Computed values

At the r2SCAN with HSE06 band edges level, interstitial As in cubic ZnSe (remark: a lower state may be missing; the guest may have taken a host atom's site; a charge may not be stable; an unsure finite-size correction; the host's gap may be too narrow) shows a (3+/2+) triple donor level above the valence band of 0.30 eV and a (3+/2+) triple donor level below the conduction band of 2.12 eV.
According to LAK + Boltzmann transport with a constant mean free path, Hg₄Pt (space group Im3̄m, #229) (crystal structure from r2SCAN) (remark: the same calculation in r2SCAN missed its lab check) has a low-field Hall coefficient R_0 at T = 295 K of 14.9 ×10⁻¹⁰ m³/C.
At the r2SCAN level, an O atom (bonded to 2 In and 2 Zn; 3.09 Å from the defect) at interstitial H (charge -1; as a hydroxyl; nearest metals Zn at 2.3 Å, In at 2.6 Å, Ga at 2.7 Å, In at 2.8 Å and Ga at 2.8 Å) in amorphous InGaZnO_x (In/Ga/Zn molar ratio 1/1/4) (remark: such values missed their lab check; a learned potential made the glass; it may ionize in a larger cell; metals trap two of the electrons, and in HSE06 such forms are almost never as stable as charge +1) shows a ¹⁷O quadrupolar coupling constant C_Q of 2.19 MHz and an asymmetry parameter of the nuclear quadrupole interaction of 0.24.
According to RPBE//rev-vdW-DF2, the reaction cyclo[CH2CH2CH2CH2CH2]* → cyclo[CH2CH2CH2CH2CH]* + H* on Hf/N-terminated HfN(100) (remark: the program warned about an electronic state) has a transition-state level on the energy profile, with the gas-phase reactant as zero of 1.64 eV.
At the a collision-limit estimate on ωB97M(2)//PBE0-D3(BJ) level, the gas-phase reaction Y(OiPr)3 → Y(OiPr)2 + OiPr (remark: not checked against measurements) shows an upper limit of log10 k∞ (k∞ in s⁻¹) at 200 °C of -32.2, an upper limit of log10 k∞ (k∞ in s⁻¹) at 300 °C of -23.2 and an upper limit of log10 k∞ (k∞ in s⁻¹) at 400 °C of -17.0.
At the r2SCAN level, N incorporated on the O sublattice complexed with Si incorporated on the In sublattice in bixbyite In₂O₃ (charge 0, C1 symmetry, local vibrational mode: the 6th highest of 7 found about its light atoms, in a phonon gap) (remark: the structure may be metastable in r2SCAN) shows a mode kinetic energy fraction on In at 2.21 Å from the defect's N of 0.03, a fraction of the mode's kinetic energy on a nearby O atom of 0.03 and a mode kinetic energy fraction on In at 2.20 Å from the defect's N of 0.02.
According to r2SCAN, an O atom (bonded to 2 In and 2 Zn; 3.01 Å from the defect) at interstitial H (charge +1; as a hydroxyl; nearest metals Zn at 2.2 Å, Ga at 2.4 Å, In at 2.5 Å, In at 2.8 Å and In at 2.9 Å) in amorphous InGaZnO_x (In/Ga/Zn molar ratio 5/1/3) (remark: such values missed their lab check; a learned potential made the glass) has a ¹⁷O quadrupolar coupling constant C_Q of 2.33 MHz and an asymmetry parameter of the nuclear quadrupole interaction of 0.61.
At the ωB97M-V/SMD//B3LYP-D4 level, the oxidative attack of H₂SO₅ on the Si–Si bond of Si(SiH₃)F₂–SiH₃ (a cluster representing silicon) in water (1 mol dm⁻³ preassociated etchant, 3 further water molecules treated explicitly, oxidation in more than one elementary step) (remark: this method missed its lab check; a structure keeps a stray imaginary mode) shows a reactant-complex free energy at 25 °C, referenced to the free reactants of 21.7 kJ mol⁻¹.
According to ωB97X-D3(BJ), the gas-phase reaction Si(CH3)3(OCH3) + Si(OH)(NH2)3 → Si(CH3)3(OSi(NH2)3) + CH3OH (second reactant: a molecular model of a silanol on nitride; surface modeled: silicon nitride) has a reaction entropy ΔS_r (298 K, 1 bar) of -18.9 J/(mol K) and a ZPE correction to ΔH_rxn of 0.9 kJ mol⁻¹.
According to HSE06 on r2SCAN+rVV10 geometries, calcium and tantalum co-doped zinc blende AlN, 33.3 at.% Ca and 16.7 at.% Ta on the cation sublattice (zero stress, one Al₂₄Ca₁₆Ta₈N₄₈ special quasirandom structure (SQS)) (remark: not checked against measurements) has a highest occupied level relative to that of the wurtzite phase, aligned at the anions of 0.01 eV and a ΔCBM vs. wurtzite, anion alignment of -0.58 eV.
According to r2SCAN, an O atom (bonded to 2 Ga and 1 Zn; 3.95 Å from the defect) at interstitial H (charge +1; as a hydroxyl; nearest metals Zn at 2.4 Å, Zn at 2.6 Å, In at 2.7 Å, In at 2.7 Å and In at 2.8 Å) in amorphous InGaZnO_x (In/Ga/Zn molar ratio 2/2/1) (remark: such values missed their lab check; a learned potential made the glass) has a ¹⁷O quadrupolar coupling constant C_Q of 6.39 MHz and an asymmetry parameter of the nuclear quadrupole interaction of 0.44.
According to ωB97M-V//ωB97X-D3(BJ), gaseous InMe3(NMe3) (name: trimethyl(trimethylamine)indium) has a cation relaxation energy (E_relaxed − E_neutral geometry) of -1.05 eV.
According to r2SCAN on r2SCAN+rVV10 geometries, a surface O atom (bonded to 2 H and Zr; donating an H bond to O; 0.9 Å above the adsorbate-free surface's top heavy atom) beside reacted BuPO3H2 (split into C4H10O3P (on Zr) and H (on O)) on hydroxylated m-ZrO₂(1̄11) slab with 4.5 bridge-bonded OH per nm² of surface (surface concentration Γ = 0.75 nm⁻²) (remark: other products may be lower) has a ground-state partial charge on O from Bader analysis of -1.34 e and a final-state partial charge on O from Bader analysis, including the charge of the core hole of -0.87 e.
At the rev-vdW-DF2 level, EtOH adsorbed on bare Pd(111) (coverage 0.95 per nm², intact) (remark: the same calculation in r2SCAN+rVV10 missed its lab check) shows an E_ads (negative for stable adsorption) of -0.65 eV.
At the HSE06-D3(BJ)//r2SCAN+rVV10 level, the reaction H2S(g) → SH* + H* (dissociative adsorption) at the two atoms of one dimer (bare Si and bare Si) on clean Si(001)-2×1 (2.36 nm² cell) (remark: r2SCAN+rVV10 missed its lab check on barriers) shows an activation energy with respect to the adsorbed reactant of 0.24 eV, a transition-state energy relative to the separated reactants of -0.85 eV and a reverse activation energy of 1.80 eV.
At the r2SCAN+rVV10 level, a lone cobalt atom on copper (100) carrying 25% of a monolayer of iodine (remark: the added element's arrangement is assumed) shows a d_min(adatom–Cu) at the saddle point of the lowest-energy hopping path of 2.37 angstrom, a vertical distance above the clean surface's outermost atom at the saddle of the minimum-barrier hop of -0.16 angstrom, a Bader partial charge at the lowest-barrier hop's transition state of 0.42 e and an absolute value of the Hirshfeld-projected spin moment on the adatom, easiest-hop TS of 2.00 Bohr magnetons.
According to PBEsol, neodymium-doped tetragonal HfO₂ (space group P42/nmc) with Nd on 6.25% of its cation sites and compensating vacancies on 1.56% of its O sites (ε_xx = ε_yy = +2% referred to the polar phase's (111) plane, this phase's own lowest-energy orientation, one SQS realization, Hf₃₀Nd₂O₆₃) (remark: not checked against measurements; the tetragonal cell is distorted, and is tetragonal only on average) has an orientationally averaged ε_∞ of 5.06.
According to r2SCAN-D4/SMD//B3LYP-D4 with 12 explicit outer waters, the aqueous equilibrium [In(NO3)2(H2O)4]⁺ + NO3⁻ ⇌ [In(NO3)3(H2O)3] + H2O (ligand, in any protonation state: nitrate) (remark: the same calculation in ωB97M-V/SMD missed its lab check; the method's mean absolute error on like measurements is 1.9 log units; a species may have a lower form) has a log₁₀ K_bind (25 °C) of -0.9.
At the r2SCAN on r2SCAN+rVV10 geometries level, the reaction Si-N + NH3 → Si-NH2 + H-N of one molecule with one Si-N bond in hydrogenated amorphous silicon nitride (SiN:H) with 20% H (modelled as Si44N62H26) (at one 1.72 Å bond picked as typical, with the attacked Si bonded to 4 N, and the leaving N to 3 Si at angles of 123° and 147° to the bond) (remark: the same calculation in r2SCAN+rVV10 missed its lab check on reaction energies; the glass is a bond-switching model; other bonds change too; the attacked bond doesn't fully break) shows an energy of reaction from the separated gas molecule and glass, negative when energetically favored of 3.22 eV.
According to r2SCAN+rVV10//rev-vdW-DF2, RuO₄ adsorbed on Ru(0001) already carrying 7.9 NH adsorbates per square nanometre (in-plane cell area 1.02 nm²) (remark: the same calculation in rev-vdW-DF2 missed its lab check on clean surfaces; the layer rearranges into a higher form than its reference, and a lower one may exist; an adsorbed state may be short-lived; it may split as it lands; a ligand has nearly left the adsorbed molecule) has a ΔE_ads relative to the clean surface (positive = weaker adsorption) of 1.07 eV.
At the PBEsol level, a substitutional Zn dopant in Co (space group Fm3̄m, #225) (remark: the same calculation in RPBE missed its lab check) shows a one third of the trace of the isotropic elastic dipole tensor, Tr(P)/3 (positive if the defect expands the lattice) of 2.8 eV.
According to B2GP-PLYP-D3(BJ)//ωB97X-D3(BJ), the gas-phase dissociation MoMe3 → MoMe2 + CH3 (remark: not checked against measurements) has a bond cleavage energy at 0 K of 2.48 eV.
At the CCSD(T)//ωB97X-D3(BJ) level, the gas-phase dissociative ionization e⁻ + HfMeCl → HfCl + CH3⁺ + 2 e⁻ (remark: not checked against measurements; spin-contaminated) shows a thermochemical threshold at 0 K of 12.80 eV.
According to HSE06, interstitial Si in Pb2ZrTiO6 (space group R3m) (remark: this charge state isn't settled) has a r_min(Si–O), charge state q = +4 of 1.69 angstrom, a r_min(Si–O), charge state q = +2 of 1.64 angstrom and a r_min(Si–O), charge state q = 0 of 1.67 angstrom.